| compound | symmetry | functional | result |
|---|---|---|---|
| Rb2RhNp3O12 | P-1 | r2SCAN meta-GGA | total magnetic moment per atom 0.00 Bohr magnetons per atom |
| Pt$_{5}$Pd$_{5}$Zr$_{2}$ | C2/m, monoclinic | r2SCAN meta-GGA | V$_{zz}$(Zr) 2.66 ×10²¹ V/m²; asymmetry parameter of the electric field gradient at Zr 0.03; magnitude of C$_{Q}$(Zr) 11.3 MHz; frequency of the uppermost Zr NQR line 3.39 MHz |
| Y4RhSn8 | Pmm2 | r2SCAN meta-GGA | spectral reflectance R(λ) at 450 nm 50 %; spectral reflectance R(λ) at 550 nm 53 %; spectral reflectance R(λ) at 633 nm 53 %; spectral reflectance R(λ) at 650 nm 53 % |
| Nb$_{4}$BBi$_{2}$ | I4/m, tetragonal | r2SCAN meta-GGA | product of resistivity and electron mean free path along the least favourable axis 32.7 ×10⁻¹⁶ Ω m² |
| Y$_{5}$LaS$_{6}$ | C2/m, monoclinic | r2SCAN meta-GGA | elastic constant C$_{11}$ 155 GPa; elastic constant C$_{12}$ 54.9 GPa; elastic constant C$_{13}$ 79.9 GPa; elastic constant C$_{22}$ 156 GPa; elastic constant C$_{23}$ 80.2 GPa; elastic constant C$_{33}$ 129 GPa |
| Mn$_{4}$Ti$_{5}$Zr | P4/mmm, tetragonal | r2SCAN meta-GGA | imaginary dielectric function ε$_{2}$ (interband only) at 0.5 eV 71; imaginary dielectric function ε$_{2}$ (interband only) at 0.75 eV 50; imaginary dielectric function ε$_{2}$ (interband only) at 1 eV 41; imaginary dielectric function ε$_{2}$ (interband only) at 1.25 eV 28; imaginary dielectric function ε$_{2}$ (interband only) at 1.5 eV 24; imaginary dielectric function ε$_{2}$ (interband only) at 2 eV 20 |
| B$_{2}$SeS$_{2}$ | I4$_{1}$md, tetragonal | r²SCAN shifted to the HSE06 gap | lowest photon energy with direct absorption coefficient α$_{dir}$ ≥ 1 μm⁻¹ 3.70 eV; calculated energy difference ΔE (absorption onset minus band gap) 0.70 eV; lowest photon energy with direct absorption coefficient α$_{dir}$ ≥ 10 μm⁻¹ 4.23 eV; linear absorption coefficient (direct transitions, 589 nm) 0.00 per μm; η$_{max}$ of an ideal 0.5 μm thick solar cell (direct transitions only) 1.2 % |
| C6H16FeN2O6P2 | P-1 | r²SCAN+rVV10 | m$_{h}$ at 7° to [100] 13 m_e; hole mass 14° off the (010) normal 28 m_e |
| Ni$_{2}$SeO$_{3}$F$_{2}$ | Pnma, orthorhombic | r²SCAN+U | electron DOS mass m$_{de}$ 1.8 m_e; effective density of states at the conduction band edge at 300 K 5.9e+19 cm^-3; energy of the next same-spin conduction band above the lowest conduction band 0.16 eV; m$_{h}$ 5.8 m_e; m*$_{DOS}$,h 10 m_e; effective density of states at the valence band edge at 300 K 8.1e+20 cm^-3 |
| Cu$_{2}$AgKCl$_{4}$ | I222, orthorhombic | r²SCAN+rVV10 | energy separation between the two highest valence bands 0.85 eV |
| RbLaSi(CN2)4 | I-4 | r2SCAN meta-GGA | V$_{zz}$(Rb) 1.05 ×10²¹ V/m²; asymmetry parameter of the electric field gradient at Rb 0.00; magnitude of C$_{Q}$(Rb) 3.37 MHz; frequency of the uppermost Rb NQR line 1.69 MHz; V$_{zz}$(La) 4.84 ×10²¹ V/m²; asymmetry parameter of the electric field gradient at La 0.00 |
| SnNiEr | Pnma, orthorhombic | r2SCAN meta-GGA | mean net atomic charge of Er from Bader analysis 1.55 e; mean net atomic charge of Ni from Bader analysis -0.86 e; mean net atomic charge of Sn from Bader analysis -0.69 e |